{"formula": "W3SiO8", "sg": "#71", "xc": "WC", "remark": "doubtful: it includes the strain energy of another functional's geometry", "energy of mixing from SiO2 and WO2 in the P42/mnm structure [meV/atom]": 70.75}
{"formula": "WSi3O8", "sg": "Immm", "xc": "PET-OMAD-S (machine-learned potential)", "remark": "doubtful: the cell and its end members may not have kept one structure", "energy of mixing from SiO2 and WO2 in the P42/mnm structure [meV/atom]": 214.4}